Computed values

r²SCAN, from the optical spectrum gives tetragonal Ru2GaAl2 [I4/mmm] (wavelength: 633, thickness: 10) a plasma energy of the free electrons of 4.30 eV. r²SCAN+rVV10, from the optical spectrum predicts that hexagonal OsB has a plasma energy of the free electrons of 6.61 eV. r²SCAN, from the optical spectrum predicts that Cu3Au-type NaPb3 has a plasma energy of the free electrons of 7.21 eV. r²SCAN+rVV10, from the optical spectrum predicts that KPd3IrTe5 [R3m] has a plasma energy of the free electrons of 2.38 eV. r²SCAN, from the optical spectrum gives rhombohedral NaCa3F6 [R-3m] a plasma energy of the free electrons of 2.18 eV. r²SCAN, from the optical spectrum predicts that SrNi2Si [Pmmn] has a plasma energy of the free electrons of 4.05 eV. r²SCAN, from the optical spectrum gives tetragonal SrZnSbAs [P4/nmm] a plasma energy of the free electrons of 4.59 eV. r²SCAN, from the optical spectrum predicts that orthorhombic ScZr3Ni2 [Pmc21] has a plasma energy of the free electrons of 2.52 eV. r²SCAN, from the optical spectrum predicts that CaMgGa6B2 [P3m1] has a plasma energy of the free electrons of 6.59 eV. r²SCAN, from the optical spectrum predicts that rhombohedral ordered Ta0.5Nb0.5C [R-3m] has a plasma energy of the free electrons of 7.29 eV. r²SCAN, from the optical spectrum predicts that rhombohedral Nb2In7C [R-3m] (wavelength: 1240, thickness: 10) has a plasma energy of the free electrons of 5.24 eV. r²SCAN+rVV10, from the optical spectrum predicts that hexagonal CsLuCl3 [P63/mmc] has a plasma energy of the free electrons of 2.69 eV.